First-principles data

[HSE06] Cs3KRb2O6 in Imm2, -1.2% biaxial strain in the (001) plane: longest distance from Rb to its first shell of neighbours = 3.098 Å, strain normal to the (001) plane = 0.610 %
[r2SCAN] KRbSe2O8F2 in P1, -3% biaxial strain in the (010) plane: longest distance from Rb to its first shell of neighbours = 3.112 Å, strain normal to the (010) plane = 3.046 %